DFT results

WSeS (P-6m2), sulfur-site fluorine (FS), growth conditions giving the lowest defect formation energy by r²SCAN+rVV10 with HSE06 band edges => E_f(q = +1, EF = E_VBM) 1.52 eV, E_f(q = 0, EF = E_VBM) 1.90 eV, E_f(q = -1, EF = E_VBM) 3.15 eV
Ga5P3Se3 (Pmm2), gallium-site magnesium (MgGa), Wyckoff position 2g (0, 0.34, 0.01) by r²SCAN with HSE06 band edges (remark: further charges may be stable) => number of unpaired spins in charge state 0 1, number of unpaired spins in charge state -1 0.00
hexagonal GaN, vacancy–silicon defect pair (VGa–SiGa) by DFT-r2SCAN => E(+1/0) - E_VBM 0.38 eV, E(0/−1) - E_VBM 1.00 eV, E(−1/−2) - E_VBM 1.39 eV
baddeleyite-type HfO2, vacancy–silicon defect pair (VHf–SiHf) by DFT-HSE06 (remark: Si_Hf–v_Hf(-4) may not be converged; Si_Hf–v_Hf can rearrange into a lower defect; v_Hf(-4) may not be converged) => pairing energy ((Si_{Hf}–v_{Hf})⁻⁴ from Si_{Hf}⁰ + v_{Hf}⁻⁴, positive if bound) 2.36 eV
post-perovskite MgGeO3 (Cmcm), hydrogen interstitial (H_{i}), growth conditions giving the lowest defect formation energy by r²SCAN with HSE06 band edges (remark: further charges may be stable) => defect formation energy E^f for a mid-gap Fermi level 0.60 eV
Ca3Ga4 (Immm), (0 0 1) facet, Ca termination above Ga by DFT-r2SCAN => work function Φ 2.76 eV
NbV2O7 (Pa-3), (1 0 0) facet, O termination above V by DFT-r2SCAN => work function Φ 5.75 eV
wurtzite-stannite Cu2HgGeS4 (Pmn21), Cu on Hg's site by r²SCAN with HSE06 band edges => E(0/−1) - E_VBM 0.05 eV, E_CBM - E(0/−1) 1.13 eV
Ag3VSe3S (R3m), missing sulfur atom (Va_{S}), growth conditions giving the lowest defect formation energy by r²SCAN+rVV10 with HSE06 band edges (remark: further charges may be stable) => defect formation energy E^f for a mid-gap Fermi level 1.03 eV
Zr3RuO (Cmcm), (001) surface, ending in half a plane of O over Zr by DFT-r2SCAN => mean in-plane tensile surface stress -0.6 N/m
Bi2AsTe (R-3m), (0001) facet, half a plane of Te termination above Bi by r²SCAN+rVV10 => mean in-plane tensile surface stress 1.1 N/m
sphalerite ZnSe, vacancy–vacancy defect pair (VZn–VZn) by DFT-r2SCAN (remark: v_Zn–v_Zn can rearrange into a lower defect) => lowest energy found relative to the nearest-neighbour configuration for defects 5.67 Å apart in charge state -4 -0.60 eV
Ba3SrZn2W2O12 (R3m), missing tungsten atom (VW), 3a site at (0, 0, 0.87) by DFT-HSE06 => E(−2/−6) - E_VBM 2.53 eV, E_CBM - E(−2/−6) 1.95 eV
antifluorite Mg2C, (1 1 1) facet, Mg termination above C, from the bulk band edges by DFT-r2SCAN => EA 1.95 eV
Mg4ZnSe5 (R3m), Se on Zn's site by r²SCAN+rVV10 with HSE06 band edges => number of unpaired spins in charge state +2 0.00, number of unpaired spins in charge state +1 1, number of unpaired spins in charge state 0 0.00, number of unpaired spins in charge state -1 1, number of unpaired spins in charge state -2 0.00
NiCo4VS8 (R3m), neutral S vacancy, site 9b at 0.18 0.82 0.2, S-rich by DFT-r2SCAN => E_f 2.61 eV